First-principles data

gallium(III) nitride (GaN) (P6_3mc), ordered alloy with germanium at a site fraction x = 1/8 on the gallium sublattice, B4 parent lattice, cell formula Ga7GeN8, cell symmetry P3m1, total charge 0, tensile axis [0001], uniaxial stress conditions by DFT-r2SCAN (remark: not checked against measurements; run without spin, though a magnetic state lies lower at the highest stress; earlier instabilities weren't tested) → ideal tensile strength (first maximum of the true stress) 26.8 GPa, engineering tensile strain at peak stress 13.8 %, relative change in ideal tensile strength (ITS) compared with the undoped material -22.6 %
adsorbate-free buckled-dimer Si(100)-p(2×2) surface, one impact of a neutral 25 eV Ar atom, θi = 0°, b = 1.31 Å from Si at −0.7 Å and 0.90 Å from Si at −1.4 Å relative to the top, T_slab = 0 K by DFT-r2SCAN (remark: not checked against measurements; one trajectory, not a mean) → permanent energy change of the relaxed substrate and any sputtered or scattered species at rest, referenced to the unbombarded substrate and free projectile 1.83 eV
SiO2 on the (110) surface of Si0.75Ge0.25 constrained in plane to the silicon lattice, O vacancy (charge 0; 3.4 Å into the amorphous SiO2 from the interface; nearest its centre are Si at 1.2 Å, Si at 1.2 Å and O at 2.3 Å) in a stack by PBEsol on HSE06 geometries (remark: atoms' shifts narrowly missed their lab check; one small model of the interface) → defect-induced initial-state O 1s core-level shift for one atom 3.5 Å from the defect center -0.10 eV, mean initial-state Si 2p core-electron binding energy shift (ΔCEBE) induced by the defect on 2 atoms lying 3.6 Å from its centre 0.06 eV, defect-induced initial-state O 1s core-level shift for one atom 3.7 Å from the defect center -0.03 eV, defect-induced initial-state Si 2p core-level shift for one atom 3.8 Å from the defect center 0.07 eV, defect-induced initial-state O 1s core-level shift for one atom 3.9 Å from the defect center -0.02 eV, defect-induced initial-state Si 2p core-level shift for one atom 3.9 Å from the defect center 0.07 eV
gaseous Co(CO)(NO)(py), name: carbonyl(nitrosyl)(pyridine)cobalt by G0W0@ωB97X-D3(BJ)//ωB97X-D3(BJ) (remark: not checked against measurements; spin-contaminated) → binding energy of the occupied level numbered 13 from the HOMO, degenerate sets counted once 11.6 eV, binding energy of the occupied level numbered 14 from the HOMO, degenerate sets counted once 12.2 eV, binding energy of the occupied level numbered 15 from the HOMO, degenerate sets counted once 12.4 eV, binding energy of the occupied level numbered 16 from the HOMO, degenerate sets counted once 13.3 eV, binding energy of the occupied level numbered 17 from the HOMO, degenerate sets counted once 13.5 eV, binding energy of the occupied level numbered 18 from the HOMO, degenerate sets counted once 14.0 eV
freestanding (210)-oriented brookite (Pbca) TiO2 film 4 cation layers thick, top and bottom surfaces each with 4 HF added per 73 Å², Miller indices of the 9.2 × 5.4 × 5.1 Å cell by r2SCAN+rVV10 (remark: not checked against measurements) → ⟨d(F–cation)⟩ for surface F bound to 1 cation 1.79 angstrom, average partial charge (Bader) on surface F attached to 1 cation -0.64 e, ⟨dM–O⟩ for surface μ_3-O 1.95 angstrom, mean Bader charge of 3-coordinate oxygen at the surface -1.17 e, mean bond distance from surface OH to its 2 neighbouring cations 2.00 angstrom, mean Bader charge qB of surface OH species shared by 2 metal centres -0.59 e
(001) BaTiO3/BaSnO3 perovskite SL, 3:1 cation layers per repeat, no external stress by HSE06 on r2SCAN+rVV10 geometries (remark: not checked against measurements) → total energy relative to the perovskite end members (0.75 BaTiO3 + 0.25 BaSnO3) 5.9 meV per formula unit
interstitial O in non-crystalline In-Ga oxide of metal ratio In:Ga = 2:1, at a site where it rests at charge 0 as a peroxide ion, with O bonded to In at 2.18 Å, In at 2.23 Å, In at 2.26 Å, and O bonded to In at 2.17 Å, In at 2.43 Å, In at 2.56 Å, Fermi level at the conduction band minimum, against ½O2 by DFT-r2SCAN (remark: a learned potential made the glass; not checked against measurements, and a related check on crystals missed; one site in one model) → charged-state formation energy (q = -2) -0.68 eV
adsorbate-free (-111) face of monoclinic-phase HfO2, band of the rock of CH3 bonded to Si (the 2nd highest in wavenumber of 3 such; one mode per cell) at the reacting site after the step SiMe2(NMe2)2 → SiMe2(NMe2)* + NMe2*, 1.3 nm² supercell by rev-vdW-DF2 (remark: not checked against measurements; the product may have lower forms) → absolute IR intensity A per cell (E-field perpendicular to the surface) 0.0 km/mol
Si vacancy with N in place of C beside it near the interface of nitrided SiO2 on the polar faces of 4H-SiC, 4H-SiC (0001) Si-face/SiO2 after nitridation, interface 1, 3.2 Å into the 4H-SiC by HISS (remark: one site in one model; shallow levels aren't counted; the defect moves or rebonds away from this site; includes a wider rearrangement of the stack; its rebonding leaves an atom further out short of a bond; a broken-symmetry spin state) → stable charge state q at EF = EV (4H-SiC) 3 e, most stable charge state when EF lies at the CBM of 4H-SiC -3 e
SiH3Cl* dissociation to SiH2Cl* + H* on the (10-12) face of Si-terminated TaSi2 carrying 3.9 N(CH3)2 per nm², 1.53 nm² surface supercell by r2SCAN+rVV10//rev-vdW-DF2 (remark: the same calculation in rev-vdW-DF2 missed its lab check on clean surfaces' barriers; the saddle has no imaginary mode on a rigid slab; the layer rearranges into a higher form than its reference, and a lower one may exist; it binds differently on the clean surface) → transition-state energy relative to that on the clean surface, both referenced to the gas phase 0.84 eV
Cl on O's site in amorphous Ga-Zn oxide (Ga:Zn = 5:1), at an O site originally bonded to Ga at 1.79 Å, Ga at 1.88 Å, Ga at 1.91 Å, Fermi level at the conduction band minimum, against ½Cl2 and ½O2 by HISS (remark: a learned potential made the glass; not checked against measurements; one site in one model) → charged-state formation energy (q = +1) 3.87 eV
niobium trialuminide (NbAl3) (I4/mmm), K_{Nb} center by optB86b-vdW on r2SCAN geometries (remark: not checked against measurements) → heat of solution of potassium (references: bulk K and bulk Nb) 5.00 eV
initially bare Ge(100), with buckled dimers (p(2×2)), after adsorbing 1.6 S per nm², reaction H2S(g) → S(surface) + H2(g), 1.28 nm² cell by RPA@PBEsol//r2SCAN+rVV10 (remark: r2SCAN+rVV10 missed its lab check on metals; a rebuilt layer, which a real surface needn't reach) → mean energy of reaction for building up this coverage from zero -0.84 eV
a-SiO2 (4.1 F/nm²), etch step (*O)SiF3 + HF(g) + HF(g) → *OH + HF(g) + SiF4(g) (HF breaking the last Si-O back bond, with a second HF as the proton's relay; once the site has reacted with 2 HF), reaction site: Si, initial bonds to F: 1.56, 1.57 and 1.57 Å, to O: 1.60 Å, bond broken: 1.60 Å, cell area: 1.45 nm² by r2SCAN+rVV10 (remark: one edge is a state of the slab's back; one patch of a glass that a learned potential made; one site of one small amorphous model; the surface is metastable, as it has a lower form) → highest occupied orbital energy of the initial slab on the absolute vacuum scale -8.70 eV, vacuum-aligned LUMO level of the starting slab -2.14 eV, E_HOMO − E_vac of the slab (after the step, any gaseous product desorbed) -8.48 eV
ruthenium metal (Ru) (P6_3/mmc), Mo-F complex (substitutional Mo and off-center substitutional F on two Ru sites), 96 atoms in the defect-free supercell by DFT-r2SCAN (remark: not checked against measurements; may include binding to the vacancy beside F; the interaction reaches far, so further shells and periodic images may matter; only an order of magnitude, with no vibrational entropy) → log10 of the equilibrium association constant K = [XY]/([X][Y]) in dilute solution at 100 °C (pair and free-solute concentrations per host atom) 6.7, log10 of the equilibrium association constant K = [XY]/([X][Y]) in dilute solution at 400 °C (pair and free-solute concentrations per host atom) 3.9
gallium on the arsenic site near the interface of Al2O3 on cation-terminated In0.5Ga0.5As(001), IF 1, upper cation-terminated (001) In0.5Ga0.5As face against Al2O3, depth 5.0 Å in In0.5Ga0.5As, NN: 2 Ga, 2 In by DFT-HSE06 (remark: one site in one model; one charge is only metastable; this method missed its lab check) → defect transition level (-1/-2) above EV of In0.5Ga0.5As 0.76 eV, thermodynamic transition level (-1/-2), energy below the conduction band edge of In0.5Ga0.5As -0.24 eV, ε(-1/-2) − E_VBM, a-Al2O3 3.15 eV, Ec − E(-1/-2), amorphous Al2O3 2.29 eV
bare tetragonal SrTiO3(001), TiO2-ended, ordered monolayer of the phosphonic acid C8H19O3P (R-PO(OH)2 → RPO3H* + H*, R = octyl, H* on a surface anion), packing density 4.95 molecules/nm², 3 per supercell by rev-vdW-DF2 (remark: this kind of calculation missed its lab check; a proton has passed between the heads, so the equation gives their average form) → z_max(molecules) − z_max(uncoated surface), excluding H atoms 12.3 angstrom
gaseous SeH(OSiMe3), name: hydrido(trimethylsiloxo)selenium by PBE0-D3(BJ)//ωB97X-D3(BJ) (remark: not checked against measurements) → IP_vert 8.72 eV, ionization energy (adiabatic) 8.11 eV, AEA 1.01 eV, negative-ion vertical detachment energy 2.84 eV
Me-amd loss from adsorbed Al(Me-amd)(CH3) on Al-terminated Ni2Al3(10-11), giving adsorbed Al(CH3) and adsorbed Me-amd, Me-amd: N,N'-dimethylacetamidinate by rev-vdW-DF2 (remark: this method puts whole depositions too far uphill) → ΔE_rxn (species adsorbed separately) 0.02 eV
RuAl (Pm-3m), randomly placed Al vacancies, 2.8 per 100 lattice sites, or 6% of the Al sites, begun with parallel moments, atoms at rest, averaged over directions, two spin channels in parallel by r2SCAN + Kubo-Greenwood on PBEsol geometries (remark: spin mixing could raise it; this functional tends to overestimate metals' moments; relaxed without spin) → ρ0 19.5 micro-ohm cm, residual electrical resistivity normalized by defect concentration 6.9 μΩ cm per % of sites
β-Si3N4(0001) with 6.0 NH2/nm² and 6.0 NH/nm², band of the wag of NH2 bonded to Hf and Si (mixed with the twist of NH2 bonded to Hf and Si; the 2nd highest in wavenumber of 4 such; one mode per cell) at the reacting site after the step N-H* + HfBr4 → N-HfBr3* + HBr, 1.5 nm² supercell by DFT-PBEsol (remark: such values missed their lab check in r2SCAN+rVV10; the product may have lower forms) → harm. freq. 994 cm-1
amorphous indium gallium zinc oxide with an atomic ratio of In:Ga:Zn = 3:2:1, In atom (neighbours O at 2.10, 2.11, 2.22, 2.35, 2.40, 2.45 and 2.62 Å; nearest metal Ga at 3.13 Å), non-defective cell, melt-quench realization 4 by r2SCAN ΔSCF (remark: not checked against measurements; a learned potential made the glass) → ΔBE(In 3d) relative to the In mean in the defect-free film 0.21 eV
interstitial O near the interface of monoclinic ZrO2(001) on amorphous SiO2, 2.4 Å into the monoclinic ZrO2 from interface 1, bonded to 1 O at charge +2, bonded to 1 Si + 1 Zr at charge -2 by DFT-r2SCAN (remark: one site in one model; includes a wider rearrangement of the stack; the defect moves or rebonds away from this site; not converged with the cell's size; its depth differs with its charge; the same calculation in HSE06 missed its lab check) → height of the +2/0 charge-state transition level above the valence band maximum of monoclinic ZrO2 1.38 eV
cleavage of the W–O bond by HCl in water for the WO2(OH)-OWO2OH cluster model of WO3, 3 additional explicit water molecules, 1 M preassociated etchant, incoming ligand binds to the metal first by LC-ωPBE-D3(BJ)/SMD//B3LYP-D4 (remark: this method missed its lab check; the metal has fewer neighbors than in many solids, so may react far more easily than its film; the metal may hold too few waters; ωB97M-V's barriers on metals are below measured ones; forms with a further bridge, which can be much lower, were left out) → maximum Gibbs energy rise from the reactants or any minimum to a later transition state at 25 °C 45.7 kJ/mol, log10(k_Eyring/s⁻¹) per bond at 25 °C with 1 mol/L pre-associated etchant 4.8
bare (1-102) surface of α-Al2O3, ordered monolayer of the phosphonic acid C12H27O3P (R-PO(OH)2 → RPO3H* + H*, R = dodecyl, H* on a surface anion) by BEEF-vdW on rev-vdW-DF2 geometries (remark: not checked against measurements; a small difference, which magnifies errors; at one density or more, protons moved, so the layer isn't quite the equation's product) → ΔE per added molecule (2.74 → 4.11 molecules/nm², ΔE < 0 favorable) -3.9 eV
a 4-atom Sb cluster on Rh(111), lowest form found, unreacted with the surface by r2SCAN+rVV10 (remark: this method missed its lab check; the program warned about an electronic state; the slab's magnetism may be an artefact) → binding energy per atom relative to isolated adatoms (positive = bound) -0.04 eV, energy required to detach a single atom from the cluster onto the bare surface as an isolated adatom -0.13 eV, Eb/n relative to isolated gas-phase atoms (positive = bound) 4.73 eV, fragmentation energy into adsorbed clusters of 2 and 2 atoms -0.16 eV
bare monoclinic ZrO2(001), ordered monolayer of the amine C8H19N (R-NH2 → RNH2*, R = octyl), 3.73 molecules per nm², 1 per cell by rev-vdW-DF2 (remark: this kind of calculation missed its lab check; such tilts were far too large) → chain tilt with respect to the substrate normal 50 deg
reactant complex of the gas-phase protolysis Hf(N(CH3)2)3Cp + N2H4 → Hf(N(CH3)2)3(NH2NH) + CpH, total electron spin 0 by ωB97M-V//ωB97X-D3(BJ) (remark: not checked against measurements) → enthalpy minus the summed enthalpies of the isolated reactants, all at 298 K -43.3 kJ/mol
gaseous Ti(NMe2)3(OSiH3), name: tris(dimethylamido)(siloxo)titanium by ωB97X-D3(BJ) → distance from central Ti to ligand N 1.877 angstrom, Ti–O distance 1.846 angstrom, angle subtended at Ti by two N atoms 107 deg, ∠N–Ti–O 112 deg
stannic oxide (SnO2) (P4_2/mnm), rutile-type structure, shear on (110) along [001], other stresses relaxed by DFT-r2SCAN → smallest tin–oxygen separation at maximum stress between atoms that were neighbours at zero strain 1.95 angstrom, max. Sn-O interatomic distance at max. stress (zero-strain neighbor list) 2.25 angstrom
ordered Hf0.5Zr0.5O2 (Pc), (C_{O}–Si_{Hf}) defect complex, polar orthorhombic phase, Hf and Zr in alternate (001) planes, charge -1, spin 1/2, on the O site with 2 Hf and 2 Zr at a mean 2.19 Å, about C1 symmetry, nucleus: O with 1 Si at 1.68 Å and 2 Zr at 2.07 to 2.27 Å, 2.64 Å from the atom with the most spin by DFT-HSE06 (remark: this charge is never the stable one) → site-projected net spin of p character (PAW sphere) 0.022 electrons
cubic Y2O3 (Ia-3), F on O's site next to Ge on Y's site, charge -1, spin 1/2, on the Y site with 6 O at a mean 2.28 Å, about C1 symmetry, nucleus: Y with 6 O at 2.28 to 2.32 Å, 3.29 Å from the atom with the most spin by PBEsol on HSE06 geometries → spin-up minus spin-down electron count in the atom's Voronoi cell 0.060 electrons